Calculated properties

LaPd7Cu5 (Imm2) | r²SCAN | density: 10.28 g/cc | ΔE vs. competing phases: 1 meV atom⁻¹ | cohesive energy Ec: 4.35 eV per atom | electronic density of states at the Fermi level N(EF): 0.28 per eV per atom
Sn2Sb2Se5 (P-3m1) | optB86b-vdW | density: 5.96 g/cc | ΔE vs. competing phases: 2 meV atom⁻¹
FeBiO4 (I41md) | r2SCAN+U | density: 7.49 g/cc | ΔE vs. competing phases: 43 meV atom⁻¹
PtNi2B (Cmcm) | r²SCAN | density: 12.86 g/cc | ΔE vs. competing phases: 13 meV atom⁻¹ | cohesive energy Ec: 5.54 eV per atom | electronic density of states at the Fermi level N(EF): 0.48 per eV per atom
MgNa2SiO4 (Pc) | r²SCAN | density: 2.68 g/cc | ΔE vs. competing phases: -9 meV atom⁻¹ | cohesive energy Ec: 5.16 eV per atom
BiPb4 (R-3m) | r²SCAN | density: 10.98 g/cc | ΔE vs. competing phases: 55 meV atom⁻¹ | cohesive energy Ec: 2.65 eV per atom | electronic density of states at the Fermi level N(EF): 0.53 per eV per atom
OII-hafnia | r²SCAN | density: 11.76 g/cc | ΔE vs. competing phases: 116 meV atom⁻¹ | cohesive energy Ec: 7.70 eV per atom [experiment: HfO2 (phase not stated): density = 10.1 g/cm³, cohesive energy = 7.815 eV per atom (heats of formation)]
MnPbLi4O6 (C2) | r2SCAN+U | density: 5.51 g/cc | ΔE vs. competing phases: 31 meV atom⁻¹
LiNaGeF6 (P312) | r2SCAN+rVV10 | density: 3.46 g/cc | ΔE vs. competing phases: 0 meV atom⁻¹ | cohesive energy Ec: 4.33 eV per atom
Cu2In2SiS6 (C2) | r²SCAN | density: 4.07 g/cc | ΔE vs. competing phases: 10 meV atom⁻¹ | cohesive energy Ec: 3.85 eV per atom [experiment: Cu2In2SiS6 (monoclinic): density = 4.2342 g/cm³ (X-ray density)]
Zr2SrBaO6 (Cmmm) | r²SCAN | density: 5.78 g/cc | ΔE vs. competing phases: 22 meV atom⁻¹ | cohesive energy Ec: 6.80 eV per atom
Cd2CuZr (I4/mmm) | r²SCAN | density: 8.48 g/cc | ΔE vs. competing phases: 4 meV atom⁻¹ | cohesive energy Ec: 3.08 eV per atom | electronic density of states at the Fermi level N(EF): 0.43 per eV per atom
Cd4TeSe2S (I-42m) | r2SCAN+rVV10 | density: 5.51 g/cc | ΔE vs. competing phases: 11 meV atom⁻¹ | cohesive energy Ec: 2.70 eV per atom
Zn2TaN3 (Cmc21) | r2SCAN+rVV10 | density: 7.83 g/cc | ΔE vs. competing phases: -99 meV atom⁻¹ | cohesive energy Ec: 5.04 eV per atom
CaCN2 (R-3m) | r²SCAN | density: 2.29 g/cc | ΔE vs. competing phases: -457 meV atom⁻¹ [experiment: density = 2.29 g/cm³ (given as specific gravity)]
PrPd2Ga (Pnma) | r²SCAN | density: 9.06 g/cc | ΔE vs. competing phases: -20 meV atom⁻¹ | electronic density of states at the Fermi level N(EF): 0.46 per eV per atom
CaGa2Se4 (I-4) | r2SCAN+rVV10 | density: 4.54 g/cc | ΔE vs. competing phases: 53 meV atom⁻¹ | cohesive energy Ec: 3.85 eV per atom [experiment: CaGa2Se4 (BaIn2Se4 type, Fddd): density = 4.68 g/cm³ (directly measured density)]
Hg2TeO4 (C2/c) | r2SCAN+rVV10 | density: 8.50 g/cc | ΔE vs. competing phases: 9 meV atom⁻¹ | cohesive energy Ec: 2.97 eV per atom
Zr4ScN4 (C2/m) | r²SCAN | density: 6.46 g/cc | ΔE vs. competing phases: 22 meV atom⁻¹ | cohesive energy Ec: 6.91 eV per atom | electronic density of states at the Fermi level N(EF): 0.40 per eV per atom
Pd21Mn11 (P4/mmm) | r²SCAN | density: 9.92 g/cc | ΔE vs. competing phases: 22 meV atom⁻¹ | cohesive energy Ec: 4.24 eV per atom | electronic density of states at the Fermi level N(EF): 0.45 per eV per atom
Hf2Y2O5S2 (I4/mmm) | r²SCAN | density: 6.23 g/cc | ΔE vs. competing phases: 26 meV atom⁻¹ | cohesive energy Ec: 7.13 eV per atom
SmNaSe2 (R-3m) | r²SCAN | density: 5.16 g/cc | ΔE vs. competing phases: -127 meV atom⁻¹
Sn7GeO16 (Immm) | r²SCAN | density: 6.84 g/cc | ΔE vs. competing phases: 20 meV atom⁻¹ | cohesive energy Ec: 4.85 eV per atom
Sn6Ba2Li (P-3m1) | r²SCAN | density: 6.10 g/cc | ΔE vs. competing phases: 35 meV atom⁻¹ | cohesive energy Ec: 3.30 eV per atom | electronic density of states at the Fermi level N(EF): 0.40 per eV per atom